DFT results

ordered Mg2Si0.75Ge0.25 (space group Pm-3m); PBE0 (remark: doubtful: it includes the strain energy of another functional's geometry); mixing energy relative to Mg2Ge and Mg2Si in the Fm-3m structure: -0.001 meV atom⁻¹